At the r²SCAN+U level, orthorhombic MgVO3 (space group Cmcm) (remark: the magnetic order is undecided) shows a total magnetic moment per atom of 0.00 μ_B/atom.
According to r2SCAN, ScAl2B6 (space group P6/mmm) has a total magnetic moment per atom of 0.00 μ_B/atom.
At the HSE06 level, monoclinic Al2Te4O11 (space group Pc) shows a total magnetic moment per atom of 0.00 μ_B/atom.
At the HSE06 level, In4Sb2S9 (space group P-3c1) shows a total magnetic moment per atom of 0.00 μ_B/atom.
According to r2SCAN, Sc3Pd7Si4 (space group C2/m) has a total magnetic moment per atom of 0.00 μ_B/atom.
According to r2SCAN, cubic SrIn5O8 (space group F-43m) has a total magnetic moment per atom of 0.00 μ_B/atom.
At the r2SCAN level, rhombohedral Sc2Mg3Ag3 (space group R3m) shows a total magnetic moment per atom of 0.00 μ_B/atom.
At the r²SCAN+rVV10 level, orthorhombic Nd2O2(CO3) (space group Cmcm) (remark: 4f moments left out) shows a total magnetic moment per atom of 0.00 μ_B/atom.
At the r2SCAN level, PaHfCo2 (space group P21/m) shows a total magnetic moment per atom of 0.00 μ_B/atom.
According to HSE06, monoclinic Sr7Mo4O19 (space group C2/m) has a total magnetic moment per atom of 0.00 μ_B/atom.
At the r²SCAN+rVV10 level, rhombohedral Mg4CdS5 (space group R3m) shows a total magnetic moment per atom of 0.00 μ_B/atom.
At the r²SCAN+rVV10 level, tetragonal MnFeAl (space group P4/nmm) shows a total magnetic moment per atom of 0.00 μ_B/atom.
At the PBEsol level, rhombohedral La2ON (space group R-3m) shows a total magnetic moment per atom of 0.00 μ_B/atom.
At the r2SCAN level, Ir2ZrSi (space group Cmcm) shows a total magnetic moment per atom of 0.00 μ_B/atom.
According to B3LYP, CuAu-type InGaAs2 has a total magnetic moment per atom of 0.00 μ_B/atom.
At the r2SCAN level, hexagonal YCo3B2 (space group P6/mmm) shows a total magnetic moment per atom of 0.00 μ_B/atom.
According to r2SCAN, tetragonal LaNi4Zn8 (space group I4/mmm) has a total magnetic moment per atom of 0.00 μ_B/atom.
According to r2SCAN, monoclinic Sc6Ir2O (space group P21/c) has a total magnetic moment per atom of 0.00 μ_B/atom.
At the r2SCAN level, trigonal LiScSeS (space group P3m1) shows a total magnetic moment per atom of 0.00 μ_B/atom.
At the r2SCAN level, tetragonal K3Nb8O10F4 (space group P4mm) (remark: the magnetic order is undecided) shows a total magnetic moment per atom of 0.01 μ_B/atom.
At the r2SCAN level, CaMnC (space group P4/nmm) shows a total magnetic moment per atom of 0.00 μ_B/atom.
According to r2SCAN, cubic Li2AuZn (space group F-43m) has a total magnetic moment per atom of 0.00 μ_B/atom.
At the r²SCANh level, K2CuSb (space group Cmcm) shows a total magnetic moment per atom of 0.00 μ_B/atom.
According to r2SCAN, tetragonal LaCoGeN (space group P4/nmm) has a total magnetic moment per atom of 0.00 μ_B/atom.
According to r2SCAN, InAl2F9 (space group P-3c1) has a total magnetic moment per atom of 0.00 μ_B/atom.
At the r²SCAN+rVV10 level, In3Te2 (space group P-3m1) shows a total magnetic moment per atom of 0.00 μ_B/atom.
At the PBEsol level, orthorhombic Co2Ge (space group Pnma) shows a total magnetic moment per atom of 0.25 μ_B/atom.
At the HSE06 level, Bi8Te3 (space group R-3m) shows a total magnetic moment per atom of 0.00 μ_B/atom.
At the r²SCAN+rVV10 level, cubic Li4CdIn3 (space group Im-3m) shows a total magnetic moment per atom of 0.00 μ_B/atom.
According to r²SCAN+rVV10, LuBiO3 (space group R3c) has a total magnetic moment per atom of 0.00 μ_B/atom.
According to HSE06, Er7IrI12 (space group R-3) (remark: 4f moments left out) has a total magnetic moment per atom of 0.00 μ_B/atom.
According to r2SCAN, orthorhombic Dy2Ru3Ga9 (space group Cmcm) (remark: 4f moments left out) has a total magnetic moment per atom of 0.00 μ_B/atom.